Computed values

An O atom (bonded to 1 In and 2 Ga; 3.26 Å from the defect) at an O vacancy holding one H (charge +1; as H on metal; the missing O was bonded to 2 In and 2 Zn; nearest metals Zn at 1.9 Å, In at 2.0 Å, In at 2.4 Å, Zn at 2.5 Å and Zn at 3.8 Å) in glassy InGaZnO4 was studied in HSE06 on r2SCAN geometries (remark: such values missed their lab check; a learned potential made the glass), where its ¹⁷O C_Q equals 4.92 MHz.